First-principles data

[r2SCAN meta-GGA] amorphous InGaZnO4 cooled from the melt at 270 K/ps, O atom (bonded to 2 In and 2 Zn; 3.45 Å from the defect) at an O vacancy (charge 0; the missing O was bonded to 1 In, 1 Ga and 2 Zn; nearest metals Zn at 1.8 Å, Ga at 1.9 Å, In at 2.0 Å, Zn at 2.5 Å and Zn at 3.7 Å) (remark: not checked against measurements; a learned potential made the glass; with the core hole its sign may differ): initial-state O 1s core-level binding energy shift relative to the O average in the defect-free film = -0.07 eV, initial-state contribution to the O 1s binding energy shift, referenced to the same atom with no defect present = -0.05 eV